Computed values

[HISS] VPt2SSe5, freestanding sheet (remark: doubtful): E_vac − E_CBM = 4.80 eV
[MACE-MPA-0 (machine-learned potential)] MgB4 (magnesium tetraboride) (space group Pnma), Pb-for-B substitution (4-fold site), substituted fraction x = 1/32: ΔE_sub = 5.06 eV
[evGW0@r2SCAN] chalcopyrite CuGaTe2 (space group I-42d), Ag substituting for Cu, 25% Ag: theoretical largest gap near EF = 1.129 eV, theoretical ε(lowest unoccupied) − ε(highest occupied) = 1.129 eV [experiment: undoped CuGaTe2 (chalcopyrite, I-42d): band gap 1.24 eV]
[DD-r2SCANH] MgSiO3 post-perovskite (space group Cmcm), Ga substituting for Si, 1 in 6: theoretical largest gap near EF = 6.769 eV, theoretical ε(lowest unoccupied) − ε(highest occupied) = 0.000 eV, total magnetic moment per cell = 1 Bohr magnetons, maximum atom-resolved spin moment = 0.122 Bohr magnetons [experiment: undoped MgSiO3 (enstatite, Pbca): band gap 8.8 eV (300 K, normal-incidence specular reflectance)]
[PBEsol] RhSn2 (space group I4/mcm), Ge-for-Sn substitution, substituted fraction x = 1/16: density of states N(E) averaged over approximately EF ± 0.4 eV = 0.380 states/eV per atom
[HSE12s] RhAuCuZn (space group F-43m), (110) surface, 10.6 Å film (remark: doubtful: it includes the strain energy of another functional's geometry): specific surface energy = 1.42 J m⁻²
[LDA] In2Ga2As3Sb (space group Pmm2), Zn-for-Ga substitution (next to 4 As), substituted fraction x = 1/8 (remark: doubtful): ΔE_sub = 0.38 eV
[r²SCAN] BaCaNi2Si2 (space group P4mm), Lu substituting for Ba, 1 in 4: ΔE_sub = -0.22 eV